| formula | symmetry | case | functional | remark | result |
|---|---|---|---|---|---|
| LaIr$_2$As$_2$ | P4/nmm, tetragonal | - | GGA-PBEsol | - | volume 18 Å³/atom |
| Al$_2$GeTe | I$\bar{4}$2d, tetragonal | temperature: 300, mass of: Al, mass: 75.0 | Boltzmann equation in the hybrid HSE06, with Al's mass set to 75 | - | relative coherence contribution to the lattice thermal conductivity at 300 K (BTE, HSE06, mass of one element modified) 1.17 %; Γ$_{4ph}$/Γ$_{total}$ of heat-carrying modes (300 K, BTE, HSE06, modified mass for one element) 9.6 %; phonon mean free path at 50% cumulative lattice thermal conductivity at 300 K (BTE, HSE06, one element's mass changed) 120.2 nm; HSE06 phonon BTE thermal conductivity in the a direction at 300 K with a modified mass for one atomic species 13.21 W/m-K; κ$_{ph}$,b (300 K, HSE06 BTE, modified mass for one atomic species) 13.21 W/m-K; HSE06 phonon thermal conductivity in the c direction at 300 K from the Boltzmann transport equation with the mass of one atomic species changed 12.83 W/m-K |
| MnNiAs | Pnma, orthorhombic | - | r²SCAN | - | maximum on-site magnetic moment 3.92 μB; μ_0M_s 1.12 T; absolute value of the spin polarization at E$_F$ 79 %; energy change from FM to the most stable non-FM ordering 19 meV per magnetic atom |
| Sr3Ni2O5 | Immm | - | r²SCAN | - | bulk elastic modulus 123 GPa |
| ordered Hf$_{0.75}$Ti$_{0.25}$C | Pm$\bar{3}$m, cubic | - | r²SCAN | - | heat of formation -1.0 eV/atom |
| Sr$_2$ZnAl | R3m, rhombohedral | - | r2SCAN, for the best-conducting or the mean polarisation | above a zero of ε1 at 3.21 eV that is too damped to count | lowest plasmon energy (best-conducting or mean polarization) 9.77 eV |
| AgCuHgSnS$_4$ | I$\bar{4}$, tetragonal | - | HSE06 | - | computed direct gap E$_g$^dir 0.83 eV; crystallographic density D$_x$ 5.55 g/cm3; ΔE vs. competing phases 4 meV per atom |
| BaCuScS$_3$ | Cmcm, orthorhombic | - | AMSET without the carriers' screening of phonons (r2SCAN's bands fitted to HSE06's, with spin-orbit coupling) | - | ratio of POP to total scattering rate for electrons in the pristine crystal at T = 600 K 100 %; n-type power factor anisotropy at 600 K (AMSET, best-axis peak over worst-axis value at the same doping) 3.9; AMSET power factor at 600 K and optimal electron doping along the most favourable axis 7.4 μW/(cm K²); electrical conductivity at an electron concentration of 10¹⁹ cm⁻³ and 600 K (AMSET) 15 S/cm; electron drift mobility μ computed using AMSET at a carrier density of 10¹⁹ cm⁻³ and 600 K 10 cm2/V·s |
| HfMoTc | Cmcm, orthorhombic | - | r2SCAN+rVV10 | - | E$_p$,mid/E$_p$,max of the three principal plasma energies 0.88; planar-surface α$_s$ 41 %; light transmittance τ$_v$ of a layer of thickness 10 nm under daylight illumination 12 %; plasmonic FOM (−Re ε/Im ε) at 633 nm 0.00; reflectance (633 nm) 56 %; polarization-dependent reflectance difference (633 nm) 3 points |
| AgBi$_3$(01$\bar{1}$2) | R$\bar{3}$m, rhombohedral | - | r2SCAN+rVV10 | perhaps lowered by a distortion | γ$_{surf}$ 0.6 J/m² |
| HfSnO4 | P2/c | temperature: 300, grain: 20 | Boltzmann equation in r2SCAN | - | BTE-calculated mean phonon thermal conductivity κ$_{ph}$ at 300 K using the r²SCAN functional 16.00 W/m-K; worst-direction phonon thermal conductivity k$_{ph}$ at 300 K (Boltzmann transport, r2SCAN) 13.01 W/m-K; ratio of largest to smallest principal lattice thermal conductivity at 300 K from the phonon Boltzmann equation at the r²SCAN level 1.39; mean phonon Γ/ω at 300 K (r2SCAN BTE) 1.07 %; relative coherence contribution to the lattice thermal conductivity at 300 K (BTE, r2SCAN) 1.96 %; average lattice thermal conductivity at 300 K for a grain size of 20 nm (r2SCAN) 5.32 W/m-K |
| Li$_8$Mg | I4/mmm, tetragonal | - | r²SCAN | - | magnetization M 0.0 μB per atom |